stannite Ag$_{2}$CdGeSe$_{4}$ / PBEsol / elastic constant C44: 20.71 GPa / Poisson's ratio (Hill average): 0.379 / longitudinal speed of sound in a polycrystal: 3.630 km/s / transverse speed of sound in a polycrystal: 1.603 km/s / elastic Debye temperature: 182.6 K
ZrCoCu$_{2}$ in I4/mmm / PET-OMat-S (machine-learned potential) / elastic constant C44: 75.93 GPa / Poisson's ratio (Hill average): 0.351 / longitudinal speed of sound in a polycrystal: 5.029 km/s / transverse speed of sound in a polycrystal: 2.412 km/s / elastic Debye temperature: 337.0 K
Hf$_{3}$MnIr$_{2}$ in P4/mmm / PET-OMat-S (machine-learned potential) / elastic constant C44: 72.49 GPa / Poisson's ratio (Hill average): 0.368
2H-SiC in P63mc / PET-MAD-S 1.6 (machine-learned potential) / elastic constant C44: 144.4 GPa / Poisson's ratio (Hill average): 0.174 / longitudinal speed of sound in a polycrystal: 11.64 km/s / transverse speed of sound in a polycrystal: 7.311 km/s / elastic Debye temperature: 1099 K; vs experimental value: SiC (3C, F-43m): Debye temperature 1200 K; SiC (phase not stated): longitudinal speed of sound 12000 m/s (ceramic, sintered, typical value), transverse speed of sound 7750 m/s (ceramic, ultrasonic pulse-echo); SiC (α, P63mc): Poisson's ratio 0.16 (ceramic, sintered)
Hf$_{4}$AuZnC$_{2}$ in P$\bar{6}$m2 / PET-OMAD-S (machine-learned potential) / elastic constant C44: 54.97 GPa / Poisson's ratio (Hill average): 0.295 / longitudinal speed of sound in a polycrystal: 4.170 km/s / transverse speed of sound in a polycrystal: 2.248 km/s / elastic Debye temperature: 296.9 K
CoPt$_{2}$Pd$_{2}$ in I4/mmm / PET-OMat-S (machine-learned potential) / elastic constant C44: 83.86 GPa / Poisson's ratio (Hill average): 0.328 / longitudinal speed of sound in a polycrystal: 4.291 km/s / transverse speed of sound in a polycrystal: 2.171 km/s / elastic Debye temperature: 296.4 K
Ir$_{3}$Ni in P4/mmm / PET-OMat-S (machine-learned potential) / elastic constant C44: 206.2 GPa / Poisson's ratio (Hill average): 0.259 / longitudinal speed of sound in a polycrystal: 5.177 km/s / transverse speed of sound in a polycrystal: 2.952 km/s / elastic Debye temperature: 408.9 K
MnCo$_{6}$P$_{4}$ in P$\bar{6}$m2 / r2SCAN (remark: doubtful) / elastic constant C44: 96.68 GPa / Poisson's ratio (Hill average): 0.288
RuNi$_{4}$Pd in P4/mmm / PET-OMat-S (machine-learned potential) / elastic constant C44: 124.2 GPa / Poisson's ratio (Hill average): 0.305 / longitudinal speed of sound in a polycrystal: 5.666 km/s / transverse speed of sound in a polycrystal: 2.999 km/s / elastic Debye temperature: 434.9 K
Cd$_{4}$HgS$_{2}$Se$_{3}$ in R3m / PET-MAD-S 1.6+D3(BJ) (machine-learned potential) / elastic constant C44: 12.24 GPa / Poisson's ratio (Hill average): 0.382 / longitudinal speed of sound in a polycrystal: 3.542 km/s / transverse speed of sound in a polycrystal: 1.547 km/s / elastic Debye temperature: 173.1 K
K$_{3}$Ag$_{3}$As$_{2}$ in R$\bar{3}$m / HSE06 / elastic constant C44: 11.64 GPa / Poisson's ratio (Hill average): 0.307 / longitudinal speed of sound in a polycrystal: 2.949 km/s / transverse speed of sound in a polycrystal: 1.556 km/s / elastic Debye temperature: 169.5 K
BaTa2As2O11 in R-3m / MACE-MPA-0+D3(BJ) (machine-learned potential) / elastic constant C44: 42.61 GPa / Poisson's ratio (Hill average): 0.264
NiPdGe in P$\bar{6}$2m / MACE-MPA-0 (machine-learned potential) / elastic constant C44: 57.79 GPa / highest zone-centre vibration of the computed cell: 242.0 cm⁻¹ / energy of mixing from Pd2Ge and Ni2Ge in the P-62m structure: 88.77 meV/atom / Poisson's ratio (Hill average): 0.409 / longitudinal speed of sound in a polycrystal: 4.407 km/s / transverse speed of sound in a polycrystal: 1.727 km/s
LaAu$_{4}$AgGa$_{2}$ in R$\bar{3}$m / PET-OMAD-S (machine-learned potential) / elastic constant C44: 25.25 GPa / Poisson's ratio (Hill average): 0.421 / longitudinal speed of sound in a polycrystal: 3.055 km/s / transverse speed of sound in a polycrystal: 1.127 km/s / elastic Debye temperature: 141.6 K
NbRuC in P4/nmm / PET-OMat-S (machine-learned potential) / elastic constant C44: 102.1 GPa / Poisson's ratio (Hill average): 0.302 / longitudinal speed of sound in a polycrystal: 6.960 km/s / transverse speed of sound in a polycrystal: 3.705 km/s / elastic Debye temperature: 530.9 K
RhCo$_{3}$Pt in R3m / MACE-MPA-0 (machine-learned potential) / elastic constant C44: 72.35 GPa / Poisson's ratio (Hill average): 0.304 / longitudinal speed of sound in a polycrystal: 5.274 km/s / transverse speed of sound in a polycrystal: 2.799 km/s / elastic Debye temperature: 396.7 K
VWO$_{5}$ in P4/n / PET-OMat-S (machine-learned potential) / elastic constant C44: 9.55 GPa / highest zone-centre vibration of the computed cell: 976.8 cm⁻¹ / Poisson's ratio (Hill average): 0.282 / longitudinal speed of sound in a polycrystal: 3.474 km/s / transverse speed of sound in a polycrystal: 1.913 km/s / elastic Debye temperature: 257.0 K
Y$_{5}$PtS$_{4}$ in I4/mmm / SevenNet-l3i5 (machine-learned potential) / elastic constant C44: 15.66 GPa / Poisson's ratio (Hill average): 0.354 / longitudinal speed of sound in a polycrystal: 4.726 km/s / transverse speed of sound in a polycrystal: 2.248 km/s / elastic Debye temperature: 268.8 K
YSc$_{3}$In$_{4}$N$_{8}$ in R3m / PET-OMAD-S (machine-learned potential) / elastic constant C44: 101.4 GPa / Poisson's ratio (Hill average): 0.242
BeOsSi in I4mm / PET-OMat-S+D3(BJ) (machine-learned potential) / elastic constant C44: 212.4 GPa / Poisson's ratio (Hill average): 0.209 / longitudinal speed of sound in a polycrystal: 6.714 km/s / transverse speed of sound in a polycrystal: 4.071 km/s / elastic Debye temperature: 599.4 K
Y$_{2}$VAsO$_{8}$ in I$\bar{4}$m2 / PBEsol / elastic constant C44: 53.84 GPa / Poisson's ratio (Hill average): 0.326 / longitudinal speed of sound in a polycrystal: 6.768 km/s / transverse speed of sound in a polycrystal: 3.442 km/s / elastic Debye temperature: 487.4 K
YMnGe in P4/nmm / r2SCAN (remark: doubtful) / elastic constant C44: 60.11 GPa / Poisson's ratio (Hill average): 0.201 / longitudinal speed of sound in a polycrystal: 5.354 km/s / transverse speed of sound in a polycrystal: 3.274 km/s / elastic Debye temperature: 393.4 K
V$_{5}$B$_{2}$C in I4/mcm / PET-OMAD-S (machine-learned potential) / elastic constant C44: 180.8 GPa / Poisson's ratio (Hill average): 0.212
PbSe in P6$_{3}$/mmc / MACE-MPA-0 (machine-learned potential) / elastic constant C44: 22.78 GPa / Poisson's ratio (Hill average): 0.312 / longitudinal speed of sound in a polycrystal: 2.959 km/s / transverse speed of sound in a polycrystal: 1.546 km/s / elastic Debye temperature: 164.8 K; vs experimental value: PbSe (Fm-3m): Poisson's ratio 0.28, longitudinal speed of sound 3200 m/s, or 3.2 km/s (300 K, ultrasonic pulse-echo), transverse speed of sound 1750 m/s (300 K, ultrasonic pulse-echo); PbSe (cubic, Fm-3m): Debye temperature 138 K (single crystal)